{"compound": "wurtzite GaN(0001) film sandwiched between Ti-terminated TiC(111) electrodes under short-circuit conditions", "system": "8 cation planes thick, rock-salt TiC strained to fit the film, abrupt single-domain model, at the interface that the polarization points away from", "method": "r²SCAN+rVV10", "remark": "not checked against measurements", "areal density of N(film)–Ti(electrode) contacts [per nm²]": 11.4, "shortest contact distance between film N and electrode Ti atoms [Å]": 2.01, "average N(film)–Ti(electrode) contact distance [Å]": 2.01, "areal density of Ga(film)–Ti(electrode) contacts [per nm²]": 34.2, "shortest contact distance between film Ga and electrode Ti atoms [Å]": 3.23, "average Ga(film)–Ti(electrode) contact distance [Å]": 3.23}
{"compound": "amorphous InGaZnO4 of low density (5.53 g/cm³)", "system": "In atom (neighbours O at 2.11, 2.12, 2.17, 2.21 and 2.31 Å; H at 1.91 Å; nearest metal Ga at 3.27 Å; 1.92 Å from the defect) at interstitial H (charge -1; as H on metal; nearest metals In at 1.9 Å, In at 2.0 Å, Zn at 2.2 Å, Ga at 3.2 Å and Zn at 3.3 Å)", "method": "LAK on r²SCAN geometries", "remark": "such values missed their lab check, which had only other elements; a learned potential made the glass; usually not the lowest form at this charge", "¹¹⁵In quadrupolar coupling constant C_Q [MHz]": 186, "EFG asymmetry parameter η": 0.64}
{"compound": "fragmentation pathway [TaCl2I]⁺ → TaClI + [Cl]⁺ (gas phase)", "method": "ωB97M-V//ωB97X-D3(BJ)", "remark": "not checked against measurements; a ground state's spin is unsure", "E_diss at 0 K [eV]": 10.43}
{"compound": "amorphous multicomponent oxide with In, Ga and Zn cations in a mole ratio of 10:1:1", "system": "O atom (bonded to 2 In and 1 Zn at 1.94 to 2.07 Å), quenched sample no. 3, free of defects", "method": "r²SCAN", "remark": "such values missed their lab check; a learned potential made the glass; the sign means little, as η is near 1", "C_Q (e²qQ/h) of ¹⁷O [MHz]": 3.61, "EFG asymmetry parameter η": 0.99}
{"compound": "4H-SiC", "system": "Cr at the C position (CrC), 4H, C(k) site, q = +1, 3 unpaired electrons, off-center Cr resembling an interstitial-vacancy pair", "method": "GGA-PBEsol", "remark": "from a small supercell, whose images affect the defect strongly", "on-site force constant of Cr along the softest direction [eV/Å²]": 12.2, "intermediate principal on-site spring constant k_mid of chromium [eV/Å²]": 26.5, "Cr self-force constant along the stiffest principal axis [eV/Å²]": 26.8}
{"compound": "SrPd4B", "space_group": "Pnma", "system": "r2SCAN cell and atomic positions, with c > a > b", "method": "PBEsol + Boltzmann transport with a constant mean free path", "remark": "not checked against measurements", "orbital magnetoresistance with the field perpendicular to the current (three-axis average, field × mean free path = 100 T nm) [%]": 3.5, "orbital magnetoresistance with the field perpendicular to the current (three-axis average, field × mean free path = 1000 T nm) [%]": 95, "three-axis-averaged longitudinal orbital magnetoresistance at Bλ = 100 T·nm [%]": 2.0, "three-axis-averaged longitudinal orbital magnetoresistance at Bλ = 1000 T·nm [%]": 41}
{"compound": "dissociative electron attachment to gas-phase CH3CHF2 producing CHF2⁻ and CH3", "system": "parent molecule: 1,1-difluoroethane", "method": "CCSD(T)//ωB97X-D3(BJ)", "remark": "not checked against measurements", "thermochemical threshold at 0 K [eV]": 3.40}
{"compound": "amorphous In-Ga oxide (In:Ga = 1:5)", "system": "Ga atom (neighbours O at 1.82, 1.86 and 1.95 Å; nearest metal Ga at 2.79 Å; 1.83 Å from the defect) with the most spin in its sphere at an O vacancy (charge +1; the missing O was bonded to 3 Ga; nearest metals Ga at 1.8 Å, Ga at 2.2 Å, Ga at 2.2 Å, Ga at 2.7 Å and Ga at 3.4 Å)", "method": "r²SCAN", "remark": "not checked against measurements; a learned potential made the glass; this method's Ga and In couplings were 30 to 70% too small in two measured radicals; the isotropic part lacks core polarization; this form is never the stable one in HSE06", "a_iso for ⁶⁹Ga [MHz]": 3151, "⁶⁹Ga hyperfine tensor principal component with the smallest absolute value [MHz]": 3076, "⁶⁹Ga hyperfine tensor eigenvalue of second-largest magnitude [MHz]": 3079, "gallium-69 principal hyperfine parameter A of largest magnitude [MHz]": 3298}